Relaxed structures from a DFT study of Ag at the Σ5 (210)[001] symmetric tilt grain boundary in bcc W

They can include metastable forms and reference structures, such as a clean host or a free molecule. Learned potentials proposed many of the starting structures, and made any amorphous part.

A slab (W146), relaxed in r2SCAN with the first 21 atoms held:
146
Lattice="12.676 0 0 0 7.0861 0 0 0 38.6" pbc="T T F"
W 5.509 6.376 17.733
W 2.324 6.441 17.822
W 8.72 6.402 17.778
W 11.882 6.481 17.849
W 0.792 4.147 18.247
W 3.969 4.187 18.225
W 7.107 4.219 18.223
W 10.26 4.182 18.231
W 5.672 1.766 18.973
W 8.247 1.747 19.135
W 3.168 1.678 19.284
W 10.762 1.746 19.426
W 0.662 1.762 19.589
W 5.533 4.149 20.318
W 2.357 4.187 20.337
W 8.745 4.184 20.334
W 11.898 4.22 20.34
W 4.002 6.439 20.74
W 7.122 6.482 20.714
W 0.82 6.38 20.831
W 10.286 6.406 20.784
W 2.315 4.889 6.498
W 11.898 4.889 6.499
W 0.768 2.865 7.104
W 3.87 2.883 7.123
W 10.344 2.883 7.126
W 7.111 2.753 7.166
W 2.369 0.748 7.742
W 11.845 0.75 7.747
W 5.526 0.805 7.741
W 8.691 0.804 7.744
W 0.769 5.675 8.385
W 3.94 5.684 8.373
W 10.276 5.683 8.377
W 7.108 5.754 8.456
W 5.527 3.578 9.097
W 8.689 3.576 9.101
W 2.354 3.546 9.158
W 11.86 3.547 9.161
W 0.769 1.4 9.837
W 3.947 1.422 9.826
W 7.109 1.432 9.847
W 10.268 1.423 9.831
W 5.531 6.385 10.514
W 8.686 6.384 10.517
W 2.364 6.38 10.55
W 11.849 6.38 10.556
W 3.946 4.267 11.245
W 0.768 4.273 11.271
W 7.109 4.262 11.251
W 10.27 4.268 11.254
W 5.521 2.139 11.943
W 8.697 2.14 11.949
W 2.348 2.136 11.965
W 11.865 2.138 11.97
W 7.112 0.01 12.647
W 0.766 0.018 12.689
W 3.929 0.014 12.656
W 10.286 0.016 12.669
W 2.349 4.984 13.395
W 5.522 4.988 13.37
W 8.697 4.989 13.38
W 11.864 4.984 13.402
W 3.936 2.858 14.046
W 7.109 2.859 14.032
W 0.768 2.858 14.088
W 10.279 2.86 14.067
W 2.342 0.714 14.797
W 5.521 0.712 14.758
W 8.703 0.714 14.775
W 11.864 0.719 14.816
W 3.937 5.699 15.517
W 7.11 5.695 15.503
W 10.28 5.708 15.537
W 0.767 5.717 15.569
W 5.536 3.55 16.15
W 2.37 3.56 16.175
W 8.675 3.561 16.161
W 11.854 3.561 16.184
W 3.955 1.411 16.802
W 7.11 1.399 16.758
W 10.23 1.431 16.883
W 0.779 1.456 16.979
W 5.547 1.457 21.583
W 8.775 1.431 21.678
W 2.373 1.414 21.764
W 11.896 1.402 21.804
W 0.793 3.55 22.413
W 3.957 3.563 22.391
W 7.148 3.56 22.375
W 10.329 3.562 22.403
W 2.391 5.702 23.046
W 5.56 5.719 22.993
W 8.724 5.71 23.025
W 11.895 5.697 23.059
W 7.14 0.72 23.747
W 0.807 0.715 23.808
W 3.986 0.716 23.764
W 10.302 0.714 23.786
W 2.392 2.86 24.518
W 5.56 2.859 24.475
W 8.725 2.859 24.493
W 11.895 2.863 24.534
W 0.806 4.988 25.187
W 3.978 4.987 25.173
W 7.14 4.981 25.154
W 10.308 4.989 25.183
W 2.397 0.017 25.908
W 5.563 0.019 25.876
W 8.717 0.018 25.89
W 11.894 0.016 25.918
W 0.806 2.145 26.627
W 3.98 2.136 26.605
W 7.141 2.141 26.594
W 10.305 2.136 26.611
W 2.387 4.271 27.312
W 5.557 4.269 27.294
W 8.725 4.27 27.3
W 11.9 4.271 27.319
W 0.806 6.384 28.035
W 3.965 6.383 28.03
W 7.14 6.381 27.98
W 10.319 6.384 28.038
W 2.384 1.43 28.741
W 5.556 1.407 28.736
W 8.727 1.407 28.74
W 11.903 1.431 28.747
W 7.142 3.541 29.397
W 10.311 3.55 29.42
W 3.974 3.55 29.415
W 0.805 3.594 29.458
W 2.375 5.714 30.173
W 5.562 5.681 30.166
W 8.722 5.681 30.168
W 11.91 5.714 30.176
W 7.143 0.741 30.816
W 0.804 0.82 30.815
W 3.944 0.766 30.844
W 10.34 0.766 30.852
W 2.448 2.904 31.448
W 5.578 2.87 31.482
W 8.706 2.871 31.486
W 11.839 2.904 31.45
W 7.14 4.796 32.107
W 4.056 4.938 32.058
W 10.23 4.938 32.061
